Calculated properties

transition-state theory on optB88-vdW//r²SCAN+rVV10 (no better than guessing on published processes) gives the initial uptake of MoCl5 after the inhibitor bis(dimethylamino)dimethylsilane (100 Pa; a layer with a one-molecule gap in each cell wherever it stays) on bare Mo(110) versus amorphous Si3N4 with 4.3 NH2 and 4.3 NH per nm² (precursor at 10 Pa) (remark: r2SCAN+rVV10 missed its lab check on sticking probabilities; first steps on ideal surfaces, not a film's selectivity; one patch of a glass that a learned potential made; the slab has a lower form; this approach missed its lab check on selectivity; uptake on Mo(110) is rough; uptake on Si3N4 may be too high) an orders of magnitude by which uptake on Mo(110) is faster than on Si$_{3}$N$_{4}$ at 250 °C of 0.0, an orders of magnitude by which uptake on Mo(110) is faster than on Si$_{3}$N$_{4}$ at 400 °C of 0.0 and an orders of magnitude by which uptake on Mo(110) is faster than on Si$_{3}$N$_{4}$ at 550 °C of 0.4.